Computed values

formula  method  remark  work of separation W$_{sep}$ [J m-2]
TiSb$_{2}$(101) grown on BP(110)  r²SCAN+rVV10  this method failed a lab check: work of separation  2.06